Al2NP [R3m], (11-20) surface, 3.4 Å film by PBEsol -> ionization potential 5.92 eV
ZrGeSi [C2/c], (001) surface, 6.8 Å film by PBE -> density of states within about 0.2 eV of the Fermi level 0.716 states/eV per atom
BiNa3O4 [P2/c, No. 13], neutral Bi vacancy defect (Vac_{Bi}), 32-atom simulation cell by r²SCAN -> net spin moment of the cell 4.999 μB
Janus SnSSe, two-dimensional structure, 2L by LDA (remark: doubtful) -> electron affinity 6.12 eV
MoW2S5Se, neutral S on the W site (S_{W}) (next to 5 S and 1 Se) in a sheet, 27-atom simulation cell by r²SCAN+D3(BJ) (remark: doubtful) -> ionization potential 5.35 eV
AlGaP2 [R3m, No. 160], neutral P vacancy defect (Vac_{P}) (next to 3 Al and 1 Ga), 28-atom simulation cell by PBE -> mean outward shift of the defect site's first shell of neighbours -0.183 Å, largest shift of a host atom 0.205 Å
TiZrPb2O6 [Pmm2, No. 25], neutral Zr on the Pb site (Zr_{Pb}), 30-atom simulation cell by PBEsol (remark: doubtful: the moment doesn't fit the electron count, so bands are partly filled on this k-mesh) -> net spin moment of the cell 1.417 μB, largest spin moment on one atom 0.413 μB
Al2PAs [Cm, No. 8], Ga replacing Al (Ga_{Al}) (next to 1 As and 3 P), -3.6% equibiaxial strain in (11-20) ∥ cubic {110}, replacing 1 in every 18 by r²SCAN (remark: doubtful: it includes the strain energy of another functional's geometry) -> substitution energy 0.49 eV
Ag4BrI3 [P3m1, No. 156] by r²SCAN -> computed widest gap near the Fermi level 1.641 eV, computed gap between filled and empty levels 1.641 eV
SnGe [R-3m, No. 166], (11-20) surface plane, 4.4-Å-thick slab passivated with hydrogen by r²SCAN -> electron affinity 3.52 eV
TiNbS4 [P-6m2, No. 187], neutral S vacancy defect (Vac_{S}) (next to 3 Ti), 24-atom simulation cell by r²SCAN+D3(BJ) -> mean outward shift of the defect site's first shell of neighbours 0.270 Å
InSc3N4 [I4/mmm, No. 139], (100) surface plane, 4.5 Å thin film by HSE03 -> computed band gap 2.04 eV
SnTiS4 [Imma, No. 74], Ga replacing Sn (Ga_{Sn}), substitution level 1/6 by r²SCAN -> substitution energy 0.43 eV
ZnGaInO4 [R3m, No. 160], neutral Zn vacancy defect (Vac_{Zn}), 28-atom host supercell, chemical potentials taken from the elemental phases by PBEsol -> defect formation energy 6.06 eV
Mg5ZnO6, (100) film, about 13 Å thick by HSE06@PBE -> computed band gap 4.92 eV
alpha-quartz GeO2 [P3121], (0001) surface, 9.6 Å film by HSE06@PBE -> electron affinity 4.53 eV
MoV2NbO6 [R3, No. 146] by PBE+D2 (remark: doubtful: it includes the strain energy of another functional's geometry) -> energy of formation -2.13 eV per atom
NiFe3B2 [Fmm2, No. 42], (110) surface plane, 7.2 Å thin film by LDA (remark: doubtful: it includes the strain energy of another functional's geometry) -> surface energy 3.32 J/m²
NbSe2 [P63/mmc, No. 194], neutral Se vacancy defect (Vac_{Se}), 24-atom simulation cell by PBE+D3(BJ) -> mean outward shift of the defect site's first shell of neighbours 0.186 Å, largest shift of a host atom 0.378 Å
Na2BrCl [P4/mmm, No. 123] by PET-OMAD-S (machine-learned potential) -> energy of formation -1.74 eV per atom
Au4Zn3Cd [R-3m] by AM05 -> volume 16.0 Å³ per atom
Zr2HfS6 [C2/m, No. 12], two-dimensional structure, 2L by optB86b-vdW -> electron affinity 5.47 eV
NbTiN2 [P-6m2, No. 187], (11-20) surface plane, 7.3 Å thin film by SevenNet-0 (machine-learned potential) -> surface energy 2.45 J/m²
SnIn2Ag3 [P4/mmm, No. 123], Pb replacing In (Pb_{In}), substitution level 1/8 by r²SCAN -> density of states within about 0.4 eV of the Fermi level 0.339 states/eV per atom
NbZr2CN2 [Imm2, No. 44] by r²SCAN -> density of states within about 0.4 eV of the Fermi level 0.327 states/eV per atom
Sn6Ge8SiC5 [Pm, No. 6] by LDA -> volume 19.0 Å³ per atom
ZrHfS4 [C2/m, No. 12], Bi replacing Hf (Bi_{Hf}), substitution level 1/6 by PBE+D3(BJ) -> substitution energy 4.86 eV
Ca2NH [P-3m1], (10-10) surface, 12.0 Å film by PBEsol -> distance between the film's outermost nuclei 10.40 Å, shortest distance between two atoms 2.249 Å
TiZrGeSi3 [C2, No. 5] by PBE -> density of states within about 0.2 eV of the Fermi level 0.343 states/eV per atom
GaNi2Sb [Pmn21, No. 31], (100) surface plane, 7.3 Å thin film by LDA (remark: doubtful: it includes the strain energy of another functional's geometry) -> surface energy 1.46 J/m²
GaMn, slab cut parallel to the (101) plane, ≈9-Å-thick layer, film plane {111} in the underlying cubic frame by PBEsol -> density of states within about 0.2 eV of the Fermi level 0.693 states/eV per atom, spin polarisation near the Fermi level -30.03 %, largest spin moment on one atom 3.073 μB
Ga4Se3S [P3m1, No. 156], Zn replacing Ga (Zn_{Ga}) (site 3 of 4), substitution level 1/16 by LDA -> computed widest gap near the Fermi level 0.263 eV, computed gap between filled and empty levels 0.000 eV